Simulation summary

Q: What does ωB97X-D3(BJ) give for gaseous S2F10⁻ (doublet, anion of: disulfur decafluoride)?
A: The shortest S-F bond length is 1.596 Å, the longest S-F bond length is 1.657 Å and the S-S distance is 2.682 Å.